{"formula": "Pb4As", "sg": "I4/mmm", "case": "sheared by +4.5% between the [100] and [001] axes", "xc": "PBEsol+SOC", "density of states within about 0.2 eV of the Fermi energy [states/eV per atom]": 0.511}
{"formula": "HfRuMoN3", "sg": "I4mm", "case": "at 4 GPa", "xc": "PW91", "density of states within about 0.2 eV of the Fermi energy [states/eV per atom]": 0.787}
{"formula": "InSe", "sg": "P63/mmc", "case": "starting from the wurtzite structure", "xc": "DFT-r2SCAN", "density of states within about 0.2 eV of the Fermi energy [states/eV per atom]": 0.471, "mean magnitude of the group velocity on the Fermi surface [10⁵ m/s]": 6.319}
{"formula": "Nb2PbS", "sg": "Imm2", "xc": "DFT-PBEsol", "density of states within about 0.2 eV of the Fermi energy [states/eV per atom]": 0.718, "mean magnitude of the group velocity on the Fermi surface [10⁵ m/s]": 2.719}